DFT results

| formula | symmetry | case | functional | remark | result |
|---|---|---|---|---|---|
| SrCaAsBr | R3m | - | PBEsol | - | lowest ω_opt(Γ) (< 0 if imaginary) 67.54 cm⁻¹; one-third of the trace of the high-frequency dielectric tensor 6.178; mean κ_lat (T = 300 K) 1.313 W/(m·K); 300 K lattice thermal conductivity (LTC) transverse to the c axis 1.490 W/(m·K); lattice thermal conductivity parallel to c (300 K) 0.958 W/(m·K); lattice thermal conductivity (κ_xx + κ_yy + κ_zz)/3 at 300 K with one isotope per element 1.321 W/(m·K) |
| CaZn₅O₆ | C222 | - | vdW-DF-cx | - | computed minimum direct band gap 1.227 eV |
| CsRb₂ReO₄ | I4̄ | - | PBEsol | - | mean atomic volume 21.7 Å³/atom |
| zinc-blende GaN | F4̄3m | +0.75% strain applied along the [111] axis | TM | - | strain energy per atom 0.785 meV per atom; tension-positive uniaxial stress 3.149 GPa |
| Mg₂SCl₂ | R3̄m | - | LDA | - | G_H 25.12 GPa; Young's modulus (Voigt–Reuss–Hill average) 62.83 GPa; C11 102.5 GPa; C12 27.22 GPa; C13 20.44 GPa |
| Ba₂OsBiO₆ | R3̄ | -0.75% strain applied along the [11̄00] axis | r2SCAN+D3(BJ) | not the ground state | total magnetic moment per atom 0.30 μ_B/atom |
| Mg₂AuAs | Fm3̄m | - | PBEsol | - | mean atomic volume 18.3 Å³/atom |
| Mo₂S₃Te | Pm | - | r2SCAN+rVV10 | - | electron effective mass m* 0.68 mₑ |
| Ga₂AlB₃N₂P₄ | Cm | - | r2SCAN | - | K_0 143 GPa |
| PtAuNi2Si2 | P3m1 | - | HSEsol | - | computed bandgap 0.00 eV |
| In₂Al₂PSbAs₂ | Pm | - | HSE06 | - | largest normal-mode wavenumber at the simulation cell's Brillouin-zone center 387.6 cm⁻¹; ΔH_mix relative to In₂Al₂PAs₃ (Pmm2) and In₂Al₂PSb₃ (Pmm2) 18.11 meV per atom |
| ZrMo2N | P4/nmm | on the lattice of ZrNb2N | PBEsol | - | lowest ω_opt(Γ) (< 0 if imaginary) 82.32 cm⁻¹ |
| CsRbGe₂F₆ | Pm | lattice fixed to that of CsKGe₂F₆ | r2SCAN | - | lowest ω_opt(Γ) (< 0 if imaginary) 38.98 cm⁻¹ |
| CaGaInS₄ | P4/nbm | - | HSE06 | - | computed bandgap 3.13 eV |
| CaB₂Te₄ | Cccm | - | LDA | - | mean atomic volume 25.2 Å³/atom |
| TiMo₂RuN₂ | Imm2 | - | r2SCAN | - | ΔH_f -0.54 eV atom⁻¹ |